one-shot HSE06 on r²SCAN+rVV10 orbitals and geometries run on free-standing ZrO₂ slab (parent phase: polar orthorhombic Pca21, orientation: (110), cation layers: 8), polar axis [001], F-substituted surfaces, 3 O per 37 Å² on each face exchanged for 2 F apiece (remark: this method missed its lab check; it may have no barrier to the lower form; only metastable; the k-mesh can miss a band edge) finished: ionisation energy (from the bulk band edge, mean of both faces) = 10.48 eV
r²SCAN+rVV10 run on a free-standing (0001) film of 4 cation layers cut from hexagonal (P-3m1) La2O3, indexed on a 3.9 × 3.9 × 6.1 Å cell, 2×2 cell, with 1 × (3 O replaced by 2 N) on each face per 53 Å² cell (remark: the same calculation in HSE06 missed its lab check; the k-mesh can miss a band edge) finished: ionisation energy (from the bulk band edge, mean of both faces) = 5.38 eV
one-shot HSE06 on r²SCAN+rVV10 orbitals and geometries run on a free-standing (201) film of 12 cation layers cut from antipolar orthorhombic (Pbca) Hf0.5Zr0.5O2, indexed on a 10.0 × 5.2 × 5.1 Å cell, Hf and Zr in alternate planes, bare (remark: not checked against measurements; the k-mesh can miss a band edge) finished: ionisation energy (mean of both faces) = 6.83 eV, electron affinity (mean of both faces) = 1.54 eV, calculated band gap (counting any surface states) = 5.30 eV
one-shot HSE06 on r²SCAN+rVV10 orbitals and geometries run on free-standing ZrO₂ slab (parent phase: tetragonal P42/nmc, orientation: (101), cation layers: 6), indexed on a 3.6 × 3.6 × 5.2 Å cell, with 2 H2O taken up on each face, doped with 2 Al for Zr and 1 O vacancy per 45 Å² cell, dopants in the second cation layer (remark: not checked against measurements; includes a lasting rearrangement of the host; sensitive to the arrangement of H; the k-mesh can miss a band edge) finished: ionisation energy (face near the dopants) = 6.74 eV, ionisation energy (far face) = 7.70 eV, electron affinity (face near the dopants) = 1.66 eV, electron affinity (far face) = 2.63 eV, calculated band gap (counting any surface states) = 5.08 eV
r²SCAN+rVV10 run on free-standing HfO₂ slab (parent phase: tetragonal P42/nmc, orientation: (101), cation layers: 6), indexed on a 3.6 × 3.6 × 5.2 Å cell, with 2 H2O taken up on each face, doped with 2 N for O and 1 O vacancy per 45 Å² cell, dopants in the second cation layer at the face with the lower vacuum level before doping (remark: not checked against measurements; includes the doped film's leaving its phase; sensitive to the arrangement of H; the k-mesh can miss a band edge) finished: ionisation energy (face with the higher vacuum level before doping) = 6.93 eV, ionisation energy (face with the lower vacuum level before doping) = 6.67 eV, electron affinity (face with the higher vacuum level before doping) = 3.10 eV, electron affinity (face with the lower vacuum level before doping) = 2.84 eV, calculated band gap (counting any surface states) = 3.83 eV
one-shot HSE06 on r²SCAN+rVV10 orbitals and geometries run on slab model of the monoclinic Hf₀.₅Zr₀.₅O₂ (-111) surface (P21/c, free-standing, 6 cation layers), Hf and Zr in alternate planes, bare, doped with 1 La for Hf and 1 F for O per 44 Å² cell, dopants in the outermost cation layer (remark: not checked against measurements; the k-mesh can miss a band edge) finished: ionisation energy (face near the dopants) = 6.66 eV, ionisation energy (far face) = 7.58 eV, electron affinity (face near the dopants) = 1.53 eV, electron affinity (far face) = 2.45 eV, calculated band gap (counting any surface states) = 5.14 eV
r²SCAN+rVV10 run on unsupported (110) nanosheet of 4 cation layers taken from the Pbcn polymorph of TiO₂ (isostructural with α-PbO₂), indexed with a = 4.5 Å, b = 5.5 Å, c = 4.9 Å, coverage of 2 H₂O per 35 Å² on each surface (remark: not checked against measurements; sensitive to the arrangement of H; the k-mesh can miss a band edge) finished: ionisation energy (mean of both faces) = 7.95 eV, electron affinity (mean of both faces) = 4.71 eV, calculated band gap (counting any surface states) = 3.24 eV
one-shot HSE06 on r²SCAN+rVV10 orbitals and geometries run on (100) slab in vacuum with 8 cation layers cleaved from bulk rock-salt ZnO (space group Fm-3m), (2×2) surface cell of 36 Å², 4 H₂O adsorbed per side (remark: not checked against measurements; sensitive to the arrangement of H; the k-mesh can miss a band edge) finished: ionisation energy (mean of both faces) = 6.69 eV, electron affinity (mean of both faces) = 3.74 eV, calculated band gap (counting any surface states) = 2.95 eV
r²SCAN+rVV10 run on (110) slab in vacuum with 10 cation layers cleaved from bulk rock-salt GaN (space group Fm-3m), (2×2) surface cell of 50 Å², 5 H₂O adsorbed per side (remark: not checked against measurements; sensitive to the arrangement of H; the k-mesh can miss a band edge) finished: ionisation energy (mean of both faces) = 3.59 eV, electron affinity (mean of both faces) = 1.69 eV, calculated band gap (counting any surface states) = 1.90 eV
one-shot HSE06 on r²SCAN+rVV10 orbitals and geometries run on slab model of the monoclinic Hf₀.₅Zr₀.₅O₂ (-111) surface (P21/c, free-standing, 6 cation layers), Hf and Zr in alternate planes, bare, doped with 1 Ta for Hf and 1 N for O per 44 Å² cell, dopants in the outermost cation layer (remark: not checked against measurements; the k-mesh can miss a band edge) finished: ionisation energy (face near the dopants) = 7.32 eV, ionisation energy (far face) = 7.59 eV, electron affinity (face near the dopants) = 2.30 eV, electron affinity (far face) = 2.57 eV, calculated band gap (counting any surface states) = 5.02 eV